{"formula": "Ag2CdSiSe2S2", "sg": "C2", "xc": "r²SCAN", "volume [Å^3/atom]": 23.9}
{"formula": "WHgN₂", "sg": "P6₃/mmc, no. 194", "xc": "r²SCAN", "E_f [eV per atom]": -0.14}
{"formula": "Rh₂CuTe₄", "sg": "Fd3̄m, no. 227", "xc": "HSE06", "calculated bandgap [eV]": 0.00}
{"formula": "NaGe2VO6", "sg": "C2/c", "xc": "HSE06", "calculated lowest direct bandgap [eV]": 3.35, "calculated electronic band gap Eg with SOC included [eV]": 3.35}
{"formula": "(210) Sn₄TiO₁₀ surface", "sg": "P4̄2₁m, no. 113", "xc": "r2SCAN+rVV10", "E_surf [J/m2]": 1.73}
{"formula": "(100) Al₂BeS₄ surface", "sg": "I4̄, no. 82", "xc": "r²SCAN", "E_surf [J/m2]": 0.68}
{"formula": "B2 TiC", "measured": "TiC (fcc, Fm-3m): density = 4.94 g/cm³; TiC (rock salt, Fm-3m): cohesive energy = 7.3 eV per atom", "xc": "r²SCAN", "calculated density [g/cc]": 5.00, "E_hull (compound itself excluded from the hull) [meV per atom]": 1268, "cohesive energy of the solid [eV per atom]": 5.86, "electronic density of states at the Fermi level N(EF) [per eV per atom]": 0.83}
{"formula": "EuB₂S₄", "sg": "P2₁/c, no. 14", "xc": "Boltzmann equation in r2SCAN", "wave-like tunneling fraction of the lattice thermal conductivity at 300 K from the Boltzmann transport equation with r2SCAN [%]": 11.33, "average phonon linewidth-to-frequency ratio at 300 K from the Boltzmann transport equation with r2SCAN [%]": 1.59}
{"formula": "beta-VO₅S", "sg": "Pnma, no. 62", "xc": "derived from Berry phases for the Born charges (r2SCAN+U)", "max. principal BEC of V [e]": 5.68}
{"formula": "SrCa2CdO4", "sg": "Cmmm", "xc": "HSEsol", "calculated bandgap [eV]": 4.09}
{"formula": "AgAsS", "sg": "Pnma, no. 62", "xc": "BSE on r2SCAN", "S K-edge linear dichroism [Mb]": 0.38, "BSE depth of the lowest-energy S K-edge XAS peak below the CBM [eV]": -0.6}
{"formula": "ordered In₀.₅Al₀.₅N", "sg": "P3m1, no. 156", "xc": "r²SCAN", "calculated density [g/cc]": 5.46, "E_hull (compound itself excluded from the hull) [meV per atom]": 128, "cohesive energy of the solid [eV per atom]": 4.63}